compound; symmetry; system; functional; remark; result
P on one Ti site 2.2 Å below the TiN(100) surface; -; -; rev-vdW-DF2; -; "height of P above the clean surface's top atoms -1.94 Å; displacement of P from the lattice site 0.32 Å; distance from P to the nearest N 1.73 Å; Bader charge of P 1.92 e; largest displacement of a host atom 0.22 Å"
La,Ta-codoped polar orthorhombic HfO2 (Pca2₁) with 6.25% La and 6.25% Ta on the cation sites; -; -2% biaxially strained (001) film, disorder represented by a single Hf28La2Ta2O64 SQS, concerted polarization flip via Pbcm as the oxygens pass between cations from one side of their plane to the other; r²SCAN+rVV10; -; "volume per cation site (at the transition state) 32.70 Å³; computed band gap (at the transition state) 4.1 eV"
monoclinic ZrO2; P21/c; Al on Zr's site next to a vacancy of O, charge 0, spin 1/2, on the O site with 3 Zr at a mean 2.09 Å, about C1 symmetry, nucleus: Zr with 7 O at 2.07 to 2.29 Å, 3.4 Å from the atom with the most spin; r²SCAN on HSE06 geometries; not checked against measurements; quadrupole coupling eQVzz/h of ⁹¹Zr -26.3 MHz
β-Si3N4(0001), surface coverage 6.0 NH2 nm⁻² and 6.0 NH nm⁻²; -; "reaction N-SiH2(NEt2)* + NH2 → N-SiH(NH2)(NEt2)* + H (ligand's substitution by a radical; following N-H* + SiH2(NEt2)2 → N-SiH2(NEt2)* + HNEt2; the grafted Si is bonded to one NH of the surface), in-plane supercell area 1.50 nm²"; transition-state theory on HSE06-D3(BJ)//r²SCAN+rVV10; "not checked against measurements; a barrierless path may exist; a higher saddle may lie on the way; a lower path may exist; an electron probably moves on adsorption; the surface has already gained unpaired spins"; "log10 of the rate constant of crossing the barrier in s⁻¹ (from the adsorbed state, 100 °C) 5.9; log10 of the rate constant of crossing the barrier in s⁻¹ (from the adsorbed state, 200 °C) 7.5; log10 of the rate constant of crossing the barrier in s⁻¹ (from the adsorbed state, 300 °C) 8.5; log10 of the rate constant of crossing the barrier in s⁻¹ (from the adsorbed state, 400 °C) 9.2"
the gas-phase protolysis Rh(NH2)2F4 + NH3 → Rh(NH2)3F3 + HF; -; -; transition-state theory with Eckart tunneling on PW6B95-D3(BJ)//ωB97X-D3(BJ); "the same calculation in ωB97M-V missed its lab check on rates; needs a change of spin, so may be far slower"; "log10 of the rate constant in cm³ molecule⁻¹ s⁻¹ (100 °C, quartet path, high-pressure limit) -16.2; log10 of the rate constant in cm³ molecule⁻¹ s⁻¹ (200 °C, quartet path, high-pressure limit) -15.4; log10 of the rate constant in cm³ molecule⁻¹ s⁻¹ (300 °C, quartet path, high-pressure limit) -14.8; log10 of the rate constant in cm³ molecule⁻¹ s⁻¹ (400 °C, quartet path, high-pressure limit) -14.4"
Q³ α-cristobalite SiO2(101) surface (4.9 SiOH nm⁻²); -; band of the symmetric In-C stretch of CH3 bonded to In (one mode per cell) at the reacting site after the step O-SiMe3* + InMe3 → O-InMe2* + SiMe4 (earlier: SiMe3(NMe2) binds at O-H and loses NMe2 as HNMe2), 1.6 nm² per periodic cell; rev-vdW-DF2; "such values missed their lab check in r2SCAN+rVV10; the product may have lower forms; less sure, as it couples to atoms that were held"; harmonic wavenumber 463 cm-1
V_Al near the interface of coherently strained Al0.25Ga0.75N on GaN(0001); -; 1.6 Å deep on the Al0.25Ga0.75N side of interface 1 with Ga-polar (0001) GaN, 4 N neighbours; HSE06; "one site in one model; this method missed its lab check"; isotropic N-14 hyperfine coupling of the atom with the most spin (charge state -2) 37.9 MHz
amorphous oxide of In and Ga in the atomic ratio 1:1; -; "O atom (bonded to 3 Ga; 2.00 Å from the defect) at an O vacancy (charge +2; the missing O was bonded to 3 Ga; nearest metals Ga at 2.0 Å, Ga at 2.2 Å, Ga at 2.3 Å, Ga at 3.2 Å and In at 3.5 Å)"; HSE06 on r²SCAN geometries; "such values missed their lab check; a learned potential made the glass"; quadrupole coupling C_Q of ¹⁷O 5.15 MHz
A-La2O3; -; Sr_La-Va_O complex, charge 0, spin 1/2, on the O site with 6 La at a mean 2.73 Å, about Cs symmetry, nucleus: La with 6 O at 2.30 to 2.71 Å, 4.12 Å from the atom with the most spin, mean of 2 alike; DD-PBE0 on HSE06 geometries; the isotropic part lacks core polarization; "isotropic ¹³⁹La hyperfine coupling a 123 MHz; axial ¹³⁹La hyperfine coupling b (A∥ = a + 2b) 20.9 MHz"
bare Pt(111); -; "surface Pt atom (bonded to 9 Pt, and to W of the adsorbate; 0.3 Å above the adsorbate-free surface's top heavy atom) beside the adsorbed product of the step WF6 → WF5* + F*, coverage 0.94 per nm²"; RPBE ΔSCF on r²SCAN+rVV10 geometries; "its lab check passed, but had no case like this; the program warned about the relaxation's electronic state; the product may have lower forms"; "core-level Pt 4f7/2 binding energy (from the Fermi level, calibrated to one measured line) 71.73 eV; core-level Pt 4f7/2 binding-energy shift (relative to the substrate's own line) 0.67 eV"
TaB2; P6/mmm; beryllium diffusion via vacancies, occupying the Ta lattice site, associated with a missing Ta atom; PBEsol on r²SCAN geometries; not checked against measurements; solute-vacancy binding energy (positive if they attract) 0.34 eV
gas-phase ion-pair formation e⁻ + PtMe2(PMe3) → PtMe(PMe3)⁺ + CH3⁻ + e⁻; -; -; ωB97M-V//ωB97X-D3(BJ); not checked against measurements; thermochemical threshold energy at 0 K 8.35 eV
thermal ALD of ZrAl3 on Al-terminated D023-ZrAl3(110) from Zr(N(CH3)2)4, then Al(CH3)2Cl, then H2; -; doses: 10 Pa for 2 s then 100 Pa for 10 s then 100 Pa for 10 s, with 5 s purges; a mean-field microkinetic model on rev-vdW-DF2 (worse than guessing on published processes); "this model missed its lab check; growth from the precursor alone may be false; the model has no sink for the precursor's carbon, so any that stays limits growth; saturation is unsure, as dense layers rebuild the surface; growth, with solid C favoured; the amount may depend on the film's assumed reach; the co-reactant alone keeps depositing its own metal; the precursor alone deposits more if its residues can form a compound"; "net Al growth per cycle (400 °C) 72 atoms/nm²; net Zr growth per cycle (400 °C) 24 atoms/nm²"
Mo3Al; Pm-3n; Si on Mo's site; r2SCAN; -; "Bader charge of Si -0.67 e; magnetic moment of Si 0 μB; relaxation volume -1.3 Å³; shortest Si-Mo distance 2.47 Å; shortest Si-Al distance 2.74 Å"
rutile SnO2; -; Tc_Sn, charge 0, spin 3/2, about D2h symmetry, nucleus: O with 1 Tc at 2.02 Å and 2 Sn at 2.07 Å, 2.02 Å from the atom with the most spin, mean of 4 alike; r²SCAN on HSE06 geometries; -; "quadrupole coupling eQVzz/h of ¹⁷O 5.92 MHz; net spin on the atom (in its Voronoi cell) 0.086 electrons"
monocation [TiF(OH)(H2O)4]⁺ in water solution; -; octahedral, one unpaired electron; ωB97M-V/SMD//B3LYP-D4 with no outer waters; -; "Wiberg bond order from Ti to F 0.63; Wiberg bond order from Ti to hydroxide 0.90; lowest Wiberg bond order from Ti to water 0.27; highest Wiberg bond order from Ti to water 0.33"
wurtzite AlN; -; Hf_Al-Ti_Al complex, charge 0, spin 1, about C1 symmetry, nucleus: Al with 4 N at 1.87 to 1.90 Å, 5.32 Å from the atom with the most spin; DD-PBE0 on HSE06 geometries; -; "quadrupole coupling eQVzz/h of ²⁷Al -2.98 MHz; net spin on the atom (in its Voronoi cell) 0.005 electrons"
Rh; Fm-3m; substitutional-interstitial Mn-O pair (Mn on the Rh site), supercell: 108 sites, separation: 1.81 Å, shared host neighbors: none, Rh neighbors of O: 3; r2SCAN; -; "change in the relaxation volume on pairing -1.7 Å³; largest displacement of a host atom 0.25 Å; Bader charge of Mn 1.01 e; shortest Mn-Rh distance 2.52 Å; displacement of Mn off the lattice site 0.26 Å; Bader charge of O -0.92 e"
ZnGaInO4; P2/m; Ga_Zn-Va_In complex, cation-ordered structure, In site coordinated by 6 O, average distance 2.19 Å, total magnetic moment 2 μB for q = +2 and 1 μB for q = +1; HSE06; "the same atoms are lower as another defect; such values missed their lab check"; "effective phonon energy (charge +2, along the +2/+1 configuration coordinate) 27 meV; relaxation energy (charge +1, from the geometry of charge +2) 1.20 eV; Huang Rhys factor (charge +1, from the geometry of charge +2) 32; effective phonon energy (charge +1, along the +2/+1 configuration coordinate) 33 meV; emission width at 0 K (electron capture at charge +2) 0.50 eV"
o-HfO2; Pca2_1; N_O, 3-coordinate O site, mean O–Hf bond length 2.10 Å, spin-only moments 1 μB (charge +2) and 0 μB (charge +1), charge +2 in a higher-lying local minimum; HSE06; such values missed their lab check; "relaxation energy (charge +2, from the geometry of charge +1) 1.36 eV; Huang Rhys factor (charge +2, from the geometry of charge +1) 38; effective phonon energy (charge +2, along the +2/+1 configuration coordinate) 31 meV; relaxation energy (charge +1, from the geometry of charge +2) 1.43 eV; Huang Rhys factor (charge +1, from the geometry of charge +2) 39; effective phonon energy (charge +1, along the +2/+1 configuration coordinate) 32 meV"
wurtzite ZnO; P63mc; Mo on Zn's site, charge +3, spin 1/2, about Cs symmetry, nucleus: Zn with 4 O at 1.90 to 2.20 Å, 3.12 Å from the atom with the most spin, mean of 2 alike; DD-PBE0 on HSE06 geometries; the isotropic part lacks core polarization; "isotropic ⁶⁷Zn hyperfine coupling a 14.7 MHz; axial ⁶⁷Zn hyperfine coupling b (A∥ = a + 2b) 0.41 MHz"
Mo; Im-3m; substitutional-interstitial Si-N pair (Si on the Mo site), supercell: 108 sites, separation: 2.72 Å, shared host neighbors: none, Mo neighbors of N: 5; RPBE on rescaled r²SCAN geometries; "not checked against measurements; the interaction reaches far, so further shells and periodic images may matter"; binding energy (positive if they attract) -0.283 eV
SiCl4 on CoSi(100) (Co/Si termination) precovered by 1,4-diisopropyl-1,4-diazabutadiene at 0.6 per nm²; -; 1.56 nm² cell, iPr-dad: 1,4-diisopropyl-1,4-diazabutadiene; rev-vdW-DF2; "this method missed its lab check on clean surfaces; the clean surface's cell may differ in width"; change in adsorption energy from the clean surface (positive if weaker) -0.06 eV
polar orthorhombic (Pca21) Hf0.5Zr0.5O2 with Lu on 6.25% of the cation sites and compensating vacancies on 1.56% of the O sites; -; clamped to the polar phase's (111) plane at +2% biaxial strain, in its own lowest orientation, one quasi-random Hf15Zr15Lu2O63 cell; r²SCAN+rVV10; not checked against measurements; "shortest edge of the pseudocubic cell 5.092 Å; middle edge of the pseudocubic cell 5.121 Å; longest edge of the pseudocubic cell 5.297 Å"